Crystal	Space group	Case	Theory	Remark	Result	measured
wurtzite AlN	-	nearest-neighbor Ti_Al–H_i pair, net spin moment: 0 μB for charge +2, 1 μB for charge +1, metastable defect configuration for charge +2	HSE06	one charge is never the lowest (negative U); the pair isn't bound at some charges	E(2+/+) - E_VBM 2.53 eV; E_CBM - E(2+/+) 3.07 eV	-
Zn4SeS3	P-43m	Ce_Zn defect, alloy with ordered site occupancies	DD-RSH-CAM	less sure for a partly filled d or f shell; a charge may not be stable; not checked against measurements	E(+/0) - E_VBM 3.56 eV; E_CBM - E(+/0) 0.15 eV; E(0/-) - E_VBM 3.58 eV; E_CBM - E(0/-) 0.13 eV	-
β-Ga2O3	C2/m	N on O's site next to interstitial Ga, in its lowest form at each charge	DD-r2SCAN	its two charges lie on unlike sites or axes; not checked against measurements	E(2+/0) - E_VBM 4.99 eV; pressure derivative of the (+2/0) level position above the valence-band maximum 15 meV/GPa; linear pressure coefficient of E_CBM − ε(+2/0) 30 meV/GPa	-
hexagonal GaN	-	nearest-neighbor Ge_Ga–Va_N pair, net spin moment: 0 μB for charge +2, 1 μB for charge +1, metastable defect configuration for charge +1	HSE06	the pair isn't bound at some charges	E(2+/+) - E_VBM 2.24 eV; E_CBM - E(2+/+) 0.97 eV	-
nitrogen substituting for oxygen in amorphous gallium zinc oxide with Ga:Zn = 1:1	-	mean for 7 sites with 2 gallium and 1 zinc next to the oxygen being replaced	HSE06	a learned potential made the glass; not checked against measurements, and a related check on crystals missed	E(+/-) - E_VBM 1.51 eV	-
an extra Sn atom in amorphous silicon oxycarbide with 9% C and no H	-	mean over cells' lowest sites	r2SCAN+rVV10 on r2SCAN geometries	not checked against measurements; the glass is a bond-switching model	E(2+/0) - E_VBM 2.04 eV	-
magnesium oxide MgO	Fm-3m	nearest-neighbor F_O–Ga_Mg pair, global-minimum configuration found for each charge state	r2SCAN	the pair may not be bound; not checked against measurements	E(2+/0) - E_VBM 3.90 eV; pressure derivative of the (+2/0) level position above the valence-band maximum 25 meV/GPa; linear pressure coefficient of E_CBM − ε(+2/0) 36 meV/GPa	-
wurtzite BeO	P63mc	Se on O's site	G₀W₀@r2SCAN + r2SCAN relaxation energies	an unsure finite-size correction; a charge may not be stable; the host's gap may be too narrow; not converged with the cell's size; not checked against measurements	E(4+/3+) - E_VBM 1.53 eV; E(3+/2+) - E_VBM 1.45 eV	-
indium gallium zinc oxide InGaZnO4	P2/m	nearest-neighbor Sn_Ga–Va_Zn pair, cation-ordered structure, total magnetic moment 1 μB for q = +2 and 0 μB for q = +1	HSE06	one charge is never the lowest (negative U)	E(2+/+) - E_VBM 1.05 eV; E_CBM - E(2+/+) 1.97 eV	-
tantalum nitride Ta3N5	Cmcm	Au_i defect	HSE06	a lower state may be missing; spin-orbit coupling matters here, and is left out; less sure for a partly filled d or f shell; this method missed its lab check	E(3+/+) - E_VBM 0.67 eV; E_CBM - E(3+/+) 1.60 eV	-
In adatom defect on a suspended 1T-SnSe2 monolayer	-	-	dielectric-dependent range-separated hybrid r2SCAN	the defect holds the carrier little better than the perfect sheet does; such values missed their lab check	E(2+/+) - E_VBM -0.08 eV; E_CBM - E(2+/+) 2.45 eV; Fermi-level position of the +2/+1 charge-state transition, with the vacuum level as zero -7.13 eV	-
B adsorbed on free-standing single-layer 2H-MoSe2	-	-	r2SCAN+rVV10 + spin-orbit coupling	the same atoms are lower as another defect; such values missed their lab check	E(2+/+) - E_VBM -0.67 eV; E_CBM - E(2+/+) 2.13 eV; Fermi-level position of the +2/+1 charge-state transition, with the vacuum level as zero -6.15 eV; E(+/0) - E_VBM 0.66 eV; E_CBM - E(+/0) 0.80 eV; Fermi-level position of the +1/0 charge-state transition, with the vacuum level as zero -4.82 eV	-
zinc-blende GaAs	-	Cl_As defect, spin state with total moment 0 μB for defect charge +2 and 1 μB for defect charge +1	DD-r2SCAN	one charge is never the lowest (negative U)	E(2+/+) - E_VBM 1.22 eV; E_CBM - E(2+/+) 0.13 eV	-
rhombohedral perovskite LaAlO3	-	Va_La defect, spin state with total moment 2 μB for defect charge -1 and 1 μB for defect charge -2	HISS	this method missed its lab check	E(-/2-) - E_VBM 1.11 eV; E_CBM - E(-/2-) 5.05 eV	-
Ni_i in amorphous As2Se3	-	averaged over cells with only the lowest-energy site of each counted	r2SCAN+rVV10 on r2SCAN geometries	not checked against measurements; a learned potential made the glass; the guest binds to a flaw of the glass in some cells	E(2+/+) - E_VBM 0.12 eV; E(+/0) - E_VBM 0.24 eV; E(0/-) - E_VBM 1.05 eV	-
monoclinic HfO2	-	nearest-neighbor Nb_Hf–F_i pair, global-minimum configuration found for each charge state	r2SCAN	not checked against measurements	E(0/-) - E_VBM 3.30 eV; pressure derivative of the (0/-1) level position above the valence-band maximum 16 meV/GPa; linear pressure coefficient of E_CBM − ε(0/-1) -11 meV/GPa	-
MgAl2O4 spinel	-	Ce_Al defect	r2SCAN with HSE06 band edges	less sure for a partly filled d or f shell; a charge may not be stable; the host's gap may be too narrow; not checked against measurements	E(0/-) - E_VBM 7.17 eV; E_CBM - E(0/-) 0.02 eV	-
zinc-blende CdTe	-	Sb_Cd defect, spin state with total moment 0 μB for defect charge +1 and 1 μB for defect charge 0	HSE06	-	E(+/0) - E_VBM 1.38 eV; E_CBM - E(+/0) 0.14 eV	-
zinc-blende BP	-	Ag_B defect	r2SCAN with HSE06 band edges	less sure for a partly filled d or f shell	E(+/0) - E_VBM 0.68 eV; E_CBM - E(+/0) 1.28 eV; E(0/-) - E_VBM 1.23 eV; E_CBM - E(0/-) 0.74 eV	-
interstitial Ag atom in organosilicate glass (SiCOH) with one methyl per three Si atoms	-	averaged over cells with only the lowest-energy site of each counted	r2SCAN	not checked against measurements; the glass is a bond-switching model	E(+/0) - E_VBM 3.82 eV; E(0/-) - E_VBM 4.78 eV	-
HfSiO4	I4_1/amd	Ni_Hf defect, spin state with total moment 3 μB for defect charge -1 and 2 μB for defect charge -2	HSE06	-	E(-/2-) - E_VBM 1.65 eV; E_CBM - E(-/2-) 5.60 eV	-
an extra Ge atom in hydrogenated amorphous carbon (a-C:H) with 36% H	-	mean over cells' lowest sites	DD-PBE0 on r2SCAN geometries	not checked against measurements; the glass is a bond-switching model; charge or spin leaves the guest in some cells	E(+/0) - E_VBM 0.38 eV	-
zinc-blende InP	F-43m	Ti_In defect, spin state with total moment 0 μB for defect charge +1 and 1 μB for defect charge 0	r2SCAN	this method missed its lab check	E(+/0) - E_VBM 0.66 eV; E_CBM - E(+/0) 0.37 eV	InP (F-43m): defect level below the conduction band 0.6 eV (for Ti, deep donor, approximate), defect level below the conduction band 0.63 eV (for Ti, donor, Ti4+/Ti3+, DLTS)
indium aluminum phosphide InAl3P4	P-43m	Ca_Al defect, alloy with ordered site occupancies	r2SCAN with HSE06 band edges + a polaron self-interaction correction	not converged with the cell's size; may be too deep; the host's gap may be too narrow; this method missed its lab check	E(0/-) - E_VBM 0.53 eV; E_CBM - E(0/-) 1.87 eV	-